DFT results

Formula & Space group & Case & Theory & Remark & Result \\
\hline
In5NAs4 & R3m & - & PET-MAD-S 1.6 (machine-learned potential) & - & incompressibility 62 GPa \\
trigonal In$_2$AlSb$_3$ & P3m1 & neutral $\mathrm{Vac_{In}}$ center (site 1 of 2), periodic cell with 24 atoms & PBEsol & - & average outward relaxation of the first-neighbor shell around the defect -0.457 Å; largest host-atom relaxation distance 0.513 Å \\
monoclinic VCrP$_2$Se$_8$ & C2 & sheet, 1-layer & r²SCAN+rVV10 & - & IP 5.41 eV \\
tetragonal RuCuAl$_4$ & P4/mmm & $\mathrm{Pt_{Cu}}$ center, 25% Pt substitution & r2SCAN & - & density of states N(E) averaged over approximately E$_F$ ± 0.4 eV 0.329 states/eV per atom \\
hexagonal indium (In) & P6$_3$/mmc & (0001) face, film thickness 19.0 Å & PBEsol & - & mean nearest-neighbor separation 3.263 Å; extent of the slab's atomic coordinates along the surface normal 15.95 Å; shortest interatomic distance 3.242 Å \\
tetragonal niobium phosphide (NbP) & I4$_1$md & (110) face, film thickness 3.5 Å & TPSS & doubtful: it includes the strain energy of another functional's geometry & surface energy σ 2.22 J/m2 \\
triclinic TaW$_2$MoS$_8$ & P1 & - & PET-OMAD-S (machine-learned potential) & doubtful: it includes the strain energy of another functional's geometry & mixing enthalpy with respect to Cm W$_3$MoS$_8$ and Cm Ta$_3$MoS$_8$ -14.79 meV per atom \\
hexagonal germanium dioxide & - & (0001) face, film thickness 7.7 Å & r²SCAN+rVV10 & - & IP 8.66 eV \\
monoclinic InGa$_4$As$_5$ & Cm & $\mathrm{Sb_{As}}$ center (site 2 of 5), 1 of 15 replaced & optB88-vdW & doubtful: it includes the strain energy of another functional's geometry & substitution energy 0.68 eV \\
Sc2BiSbSe4Te2 & P1 & S substituting for Te (next to 2 Bi and 1 Sb), 1 in 6 & HSE06 & - & calculated max. energy gap near E$_F$ 0.962 eV; calculated gap between the highest occupied and lowest unoccupied levels 0.962 eV \\
orthorhombic aluminum niobate (AlNbO$_4$) & Pbcn & (010) face, film thickness 16.9 Å & r²SCAN+rVV10 & - & IP 7.12 eV \\
PbCdTe2 & R-3m & Sb substituting for Pb, 1 in 7 & r2SCAN & doubtful: it includes the strain energy of another functional's geometry & substitution energy 1.16 eV \\
trigonal SnSSe & P3m1 & $\mathrm{P_{S}}$ center (site 3 of 3), 1 of 12 replaced & PBE+D3(BJ) & - & total spin moment per cell 1 μB; largest single-site spin moment (m$_{max}$) 0.163 μB \\
AuITe$_2$ & Pmma, No. 51 & - & LDA & - & calculated bandgap energy 0.00 eV \\
rhombohedral GaBP$_2$ & R3m & neutral $\mathrm{Vac_{Ga}}$ center, +1% equibiaxial strain in (0001) ∥ cubic {111}, supercell size: 28 atoms & PBEsol & - & calculated gap between the highest occupied and lowest unoccupied levels 0.000 eV \\
KNaBiNbO6 & F-43m & - & revTPSS & doubtful & m$_h$* (harmonic average over directions) 1.491 m₀ \\